First-principles data

| formula | space group | case | functional | conduction band minimum below the vacuum level [eV] | experimental value |
|---|---|---|---|---|---|
| Cd2TeSe | I-42d | (110) surface, ending in Cd over TeSe, from the bulk band edges | r2SCAN+rVV10 | 4.7 | - |
| O6 Se2 Zr1 (011) surface | P2₁/c | O-terminated, with Se and O beneath, from the bulk band edges | r²SCAN | 3.8 | - |
| monoclinic Gd₂O₃ (010) surface | C2/m | Gd₂O₃-terminated, with Gd₂O₃ beneath, from the bulk band edges | HSE06 | 0.2 | Gd2O3 (Ia-3): electron affinity = 2.5 eV |
| stephanite (Ag₅SbS₄) | - | (110) facet, terminated by a half layer of Ag, with a half layer of S, a half layer of S, a half layer of Ag and Ag beneath, from the bulk band edges | HSE06 | 4.6 | - |